First-principles data

a substrate-free ultrathin film of anatase-type TiO2 (parent space group I41/amd, (110) orientation, 12 cation layers) (H2O coverage of 3 per 25 Å² on each side) was studied in one-shot HSE06 on r2SCAN+rVV10 orbitals and geometries (remark: not checked against measurements; some molecules are loosely bound and turn easily; sensitive to the arrangement of H; one-shot gaps come out too wide in this compound; the k-mesh can miss a band edge), where its electron affinity (from the bulk band edge, face with the higher vacuum level) equals 2.81 eV and its electron affinity (from the bulk band edge, face with the lower vacuum level) equals 2.76 eV. an isolated slab with 3 metal-atom layers built from bulk P21/c ZrO2 in the (-111) orientation (H2O coverage of 4 per 44 Å² on each side) was studied in HSE06 on r2SCAN+rVV10 geometries (remark: not checked against measurements; some molecules are loosely bound and turn easily; sensitive to the arrangement of H; the k-mesh can miss a band edge), where its electron affinity (from the bulk band edge, face with the higher vacuum level) equals 1.12 eV.